{"formula": "Ca3Ta2O3Te4", "sg": "P63", "xc": "r²SCAN", "remark": "doubtful: the average over energy may be far from the value at the Fermi level itself, and can even change the other way", "density of states within about 0.4 eV of the Fermi level [states/eV per atom]": 0.301}
{"formula": "InYSe2", "sg": "C2/c", "xc": "r²SCAN", "energy of formation [eV/atom]": -1.24}